Simulation summary

Task: estimate the PBEsol result for Sc-substituted wurtzite GaN (50% cation-site substitution) ((0001) film, +3% biaxial strain, one Ga24Sc24N48 SQS) (remark: not checked against measurements).
Answer: lattice parameter a 3.482 angstrom and lattice constant c 4.792 angstrom

Task: estimate the ωB97M-V//ωB97X-D3(BJ) result for the gas-phase dissociative ionization e⁻ + GeF2(NH2)2 → GeF2(NH2) + NH2⁺ + 2 e⁻ (remark: not checked against measurements).
Answer: thermochemical threshold at 0 K 14.90 eV

Task: estimate the r²SCAN result for an O atom (neighbours Zn at 1.97 Å (which has 3 O), In at 2.12 Å (5 O), In at 2.23 Å (5 O), In at 2.27 Å (6 O); 2.7 Å from the defect) at an O vacancy (charge +2; the missing O was bonded to 2 In and 2 Zn; nearest metals Zn at 2.3 Å, In at 2.5 Å, In at 2.7 Å, Zn at 3.1 Å and Zn at 3.2 Å) in indium zinc oxide (amorphous, 1 In per 1 Zn) (remark: such values missed their lab check; a learned potential made the glass).
Answer: ¹⁷O QCC (C_Q) -2.07 MHz and electric field gradient asymmetry parameter 0.45

Task: estimate the RPBE//rev-vdW-DF2 result for SiF2* on the Ni-terminated δ-Ni2Si(100) surface (axes b < a < c) (remark: the same calculation in rev-vdW-DF2 missed its lab check on binding energies).
Answer: ΔG_ads (harmonic approximation, 200 °C, 10 Pa) -0.49 eV, ΔG_ads (harmonic approximation, 300 °C, 10 Pa) -0.24 eV and ΔG_ads (harmonic approximation, 400 °C, 10 Pa) 0.01 eV

Q: What does r²SCAN+rVV10 give for one HF molecule in densified glassy SiO2 (energetically preferred site in one glass model, centered 2.82 Å from the nearest atom of the unperturbed network, closest approach H–O at 1.80 Å, guest at rest) (remark: the glass is a bond-switching model)?
A: The harmonic wavenumber ν̃ of the highest-frequency guest mode in a rigid glass matrix is 3670 1/cm, the 2nd largest harmonic wavenumber of the guest species with the host immobilized is 660 1/cm, the 3rd highest harmonic normal-mode frequency of the gas species with the glass network fixed is 560 1/cm, the rigid-host harmonic frequency ω of guest mode 4 (in descending order of frequency) is 150 1/cm, the rigid-host harmonic frequency ω of guest mode 5 (in descending order of frequency) is 100 1/cm and the rigid-host harmonic frequency ω of guest mode 6 (in descending order of frequency) is 80 1/cm.

Q: What does r²SCAN+rVV10 give for the etch step (*Si)2(*SiH)SiF + HF(g) + H2O(g) → (*Si)(*SiH)SiF2 + *SiH + H2O(g) (HF breaking the Si-Si back bond, with H2O as the proton's relay; biaxially strained by -2%) on dimerized Si(100)-(2×1) with one terminal Si-H bond per dimer atom (supercell cross-section 1.14 nm²) (remark: the saddle covers only a later part of the step)?
A: The TS imaginary frequency (lower bound) is 290 1/cm.

Q: What does scalar-relativistic r²SCAN give for an isolated pair of neutral C and Ne atoms (lowest electronic state found, spin-unrestricted)?
A: The net number of unpaired electrons at 1.4 Å is 2, the net number of unpaired electrons at 1.5 Å is 2, the net number of unpaired electrons at 1.6 Å is 2, the net number of unpaired electrons at 1.8 Å is 2, the net number of unpaired electrons at 2 Å is 2 and the net number of unpaired electrons at 2.2 Å is 2.

Q: What does DD-r²SCAN give for the silicon-hydrogen pair (Si_{In}–H_{i}) in CuAu-type GaInAs2 (chemically ordered alloy, most stable configuration at every charge state) (remark: not checked against measurements)?
A: The minimum principal component of the elastic dipole tensor for q = 0 (positive = expansive) is -5.1 eV, the intermediate principal elastic dipole component, charge 0 (sign convention: positive = expansive) is -5.1 eV and the elastic dipole tensor, max. principal value (q = 0, > 0 for expansion) is -4.3 eV.

Task: estimate the HSE06 on r²SCAN geometries result for a Ga atom (bonded to 4 O at 1.80 to 1.84 Å) in amorphous oxide with a metal composition of In:Ga:Zn = 1:3:2 (pristine, quenched model 1) (remark: such values missed their lab check; a learned potential made the glass).
Answer: gallium-71 quadrupolar coupling C_Q 9.1 MHz

Task: estimate the ωB97M-V//ωB97X-D3(BJ) result for the gas-phase dissociation GaH2Me⁻ → GaH2⁻ + CH3 (remark: not checked against measurements).
Answer: dissociation energy D_0 2.09 eV

Task: estimate the scalar-relativistic r²SCAN result for an isolated neutral Zn–Xe atom pair (lowest state found, a positive value means Xe is the positive end of the dipole).
Answer: dipole moment at a separation of 3.5 Å 0.57 D and dipole moment at a separation of 3.75 Å 0.34 D

Task: estimate the rev-vdW-DF2 result for SiCl3N(CH3)2 on Si-terminated CoSi2(111).
Answer: vibrational zero-point energy change accompanying adsorption 0.02 eV, q_ads (Bader) -0.01 e, adsorbate-induced work function change, one adsorbate per 1.12 nm² -0.28 eV and highest adsorbate normal-mode frequency (harmonic approximation) 3028 1/cm

Q: What does r²SCAN with HSE06 band edges give for strontium substituting for carbon (Sr_{C}) in 4H-SiC (lattice site of multiplicity 2 and Wyckoff letter a, bonded to 4 Si, bond lengths averaging 1.89 Å) (remark: a lower state may be missing; an unsure finite-size correction; the host's gap may be too narrow)?
A: The triple donor level (3+/2+) above E_v is 1.64 eV and the triple donor level (3+/2+) below E_c is 1.50 eV.

Task: estimate the scalar-relativistic PBE0 result for an isolated neutral P–Mn atom pair (classical trajectories on the repulsive branch of the lowest potential curve found, at the stated c.m. energy) (remark: not checked against measurements).
Answer: momentum transfer cross-section σ_mt at a collision energy of 100 eV 2.99 Å², momentum transfer cross-section σ_mt at a collision energy of 300 eV 1.80 Å², momentum transfer cross-section σ_mt at a collision energy of 1000 eV 0.869 Å² and momentum transfer cross-section σ_mt at a collision energy of 3000 eV 0.395 Å²

Task: estimate the HSE06 result for Nd-substituted wurtzite AlN (33.3% cation-site substitution) (0 GPa, Al32Nd16N48 quasirandom supercell, single configuration).
Answer: v_L along c at constant D 7.03 km/s

Q: What does HSE06 on r²SCAN geometries give for an O atom (bonded to 2 Ga and 1 Zn; 2.91 Å from the defect) at an O vacancy (charge +2; the missing O was bonded to 1 In, 1 Ga and 2 Zn; nearest metals Zn at 1.9 Å, Ga at 2.4 Å, Zn at 2.5 Å, In at 2.6 Å and Ga at 3.4 Å) in am-InGaZnO4 (remark: such values missed their lab check; a learned potential made the glass; includes a lasting rearrangement of the glass)?
A: The ¹⁷O QCC (C_Q) is 5.93 MHz.

Q: What does DLPNO-CCSD(T)/CBS//B3LYP-D4 plus ωB97M-V/SMD solvation give for Si–Si cleavage in SiH3-SiH3 (Si cluster model, etching species: NH3, solvent: water) (3 extra explicit H2O, [etchant] = 1 M, direct route, no adduct) (remark: this method missed its lab check; the change with temperature is unreliable)?
A: The common logarithm of the transition-state theory (TST) rate per bond per second in 1 molar etchant at 80 °C is -11.6.

Q: What does HSE06 on r²SCAN+rVV10 geometries give for an unsupported 2-cation-layer HfO2 (111) slab cleaved from the monoclinic P21/c phase (per face and per 49 Å² cell: 4 O exchanged, each for 2 F) (remark: this method missed its lab check; it may have no barrier to the lower form; only metastable; the k-mesh can miss a band edge)?
A: The ionization energy from the bulk VBM averaged over both surfaces is 11.03 eV.

Task: estimate the r²SCAN-D4//ωB97X-D3(BJ) result for the gas-phase dissociative ionization e⁻ + AlH(OtBu) → AlH⁺ + OtBu + 2 e⁻ (remark: not checked against measurements).
Answer: thermochemical threshold at 0 K 11.67 eV

Task: estimate the CCSD(T)//ωB97X-D3(BJ) result for the gas-phase ion-pair formation e⁻ + CClI3 → CI3⁺ + Cl⁻ + e⁻ (remark: not checked against measurements).
Answer: thermochemical threshold at 0 K 6.69 eV

Task: estimate the r²SCAN ΔSCF result for an oxygen vacancy (V_{O}) in rutile GeO2 (P4_2/mnm) (charge +2, atom: O with 3 Ge at 1.82 to 2.14 Å, 2.2 Å from the defect) (remark: such values missed their lab check).
Answer: ΔE_B(O 1s) relative to the perfect crystal 1.16 eV, initial-state contribution to the O 1s core-level shift relative to the perfect crystal 1.32 eV and final-state contribution to the O 1s core-level shift relative to the perfect crystal -0.16 eV

Task: estimate the r²SCAN+rVV10 result for tetragonal P42/nmc ZrO2 with Ca substituting 3.12% of the cation sites and charge-compensating vacancies on 1.56% of the O sites (epitaxially strained to the (111) plane of the polar phase at -1% biaxial strain, in its own lowest-energy orientation, single Zr31CaO63 SQS).
Answer: unit-cell volume per cation site 33.52 Å^3 and average in-plane normal stress, (σ_1 + σ_2)/2, tension positive -1.0 GPa

Q: What does r²SCAN + Boltzmann transport with a constant relaxation time give for Nb3B3C (Cmcm) (geometry optimized at the r²SCAN level, axis convention c < a < b) (remark: this method missed its lab check on Hall coefficients for a constant mean free path; so anisotropic that a polycrystal's value can lie far from the mean)?
A: The low-field ordinary Hall constant at 295 K for a field applied along the a direction (positive if hole-like) is -7.14 ×10⁻¹⁰ m³/C, the 295 K ordinary Hall coeff. (low field, B along b, − for electrons, + for holes) is -2.55 ×10⁻¹⁰ m³/C, the ordinary weak-field Hall coefficient at 295 K with the field along the c axis (negative for electron-like carriers) is -5.06 ×10⁻¹⁰ m³/C and the orientation-averaged normal Hall coefficient at 295 K (low field, negative for n-type conduction) is -4.92 ×10⁻¹⁰ m³/C.

Q: What does PBEsol ΔSCF on r²SCAN+rVV10 geometries give for a surface O atom (bonded to H and 2 La, and to Hf of the adsorbate; level with the adsorbate-free surface's top heavy atom) beside the adsorbed product of the step O-H* + O-Hf(NMe2)3* → (O)2Hf(NMe2)2* + HNMe2 (earlier: Hf(NMe2)4 binds at O-H and loses NMe2 as HNMe2) on hydroxylated (0001) slab of hexagonal La2O3 (OH coverage: 10.0 nm⁻²) (surface coverage 0.83 nm⁻²) (remark: its lab check passed, but had no case like this; one of several forms of this termination; the surface is metastable, as it has a lower form; the substrate's O line converged slowly; the product may have lower forms; a little less sure, as it converged slowly)?
A: The ΔBE(O 1s) vs. the substrate peak is 2.52 eV.

Q: What does r²SCAN+rVV10 give for Gd-substituted wurtzite AlN (16.7% cation-site substitution) (film orientation (0001), biaxial strain -1%, one Al40Gd8N48 SQS, switching path: uniform, via layered hexagonal) (remark: not checked against measurements)?
A: The energy barrier for polarization reversal is 493.3 meV per formula unit and the E_reversed − E_initial (dopants fixed in place) is 8.4 meV per formula unit.

Task: estimate the r²SCAN+rVV10 result for one H2O molecule in SiO2 (amorphous, Si:OH = 6:1, model formula Si36O75H6) (one amorphous cell, at its Si7O7 ring bottleneck, nearest atom 1.8 Å from the center in the gas-free matrix, minimum penetrant–matrix distance H–O 1.76 Å) (remark: the glass is a bond-switching model; a lower path may be missing).
Answer: hopping distance for the barrier crossing 4.0 angstrom, greatest start-to-end displacement of an atom of the glass matrix in the activated hop 0.4 angstrom, E_TS − E(shallower site) for that single hop at coarser settings 0.60 eV and single-hop migration barrier from the deeper site (coarser settings) 0.68 eV

Task: estimate the r²SCAN on r²SCAN+rVV10 geometries result for a freestanding ZnO thin film with (0001) orientation and 2 cation layers derived from the wurtzite structure (P63mc) (2×2 supercell, 2 OH⁻ adsorbed on the positive surface and as many H⁺ on the negative surface per 36 Å² cell) (remark: not checked against measurements; rough, as the bare film leaves this phase).
Answer: energy of reaction of the pristine film with H2O, per charge pair formed on its faces (negative if exothermic) -0.744 eV

Task: estimate the HSE06 result for tungsten substituting for gallium (W_{Ga}) in beta-Ga2O3 (C2/m) (charge state +3, on the octahedral gallium site).
Answer: W–O distance (5th to 6th nearest O atoms) 2.02 angstrom and W–O stretching force constant for the 5th to 6th nearest O atoms 4.1 eV/Å²

Q: What does LAK on r²SCAN geometries give for an O atom (bonded to 4 In at 2.16 to 2.29 Å) in amorphous oxide with a metal composition of In:Ga:Zn = 10:1:1 (pristine, quenched model 3) (remark: such values missed their lab check; a learned potential made the glass)?
A: The ¹⁷O QCC (C_Q) is -2.26 MHz.

Q: What does rev-vdW-DF2//r²SCAN+rVV10 give for the reaction OH(surface) + 1/2 Br2(g) → Br(surface) + 1/2 O2(g) + 1/2 H2(g) on hydroxylated monoclinic ZrO2(-111), with 4.5 bridging OH per nm², after replacing 0.8 OH per nm² by Br (1.33 nm² cell) (remark: not checked against measurements)?
A: The average reaction energy from zero to this coverage is 1.32 eV.

Q: What does transition-state theory with Eckart tunneling on PBE0-D3(BJ)//ωB97X-D3(BJ) give for the gas-phase abstraction Cu(iPr-amd) + OH → Cu(CH3CH(CH2)NC(CH3)NCH(CH3)CH3) + H2O (iPr-amd: N,N'-diisopropylacetamidinate) (remark: not checked against measurements; in ωB97M-V at 300 °C it's limited by collisions, so only an upper bound; overstated, as the saddle lies below the reactants; the pair may be trapped as a complex)?
A: The decadic logarithm of the reaction rate constant in cm³ per molecule per second at 100 °C in the high-pressure limit is -9.3, the decadic logarithm of the reaction rate constant in cm³ per molecule per second at 200 °C in the high-pressure limit is -9.2, the decadic logarithm of the reaction rate constant in cm³ per molecule per second at 300 °C in the high-pressure limit is -9.2 and the decadic logarithm of the reaction rate constant in cm³ per molecule per second at 400 °C in the high-pressure limit is -9.1.

Task: estimate the DD-RSH-CAM result for nitrogen in an interstitial position (N_{i}) in alpha-GeTe (R3m) (remark: a charge may not be stable; a lower state may be missing; a further charge may be stable; this method missed its lab check).
Answer: lowest stable charge state q -3 e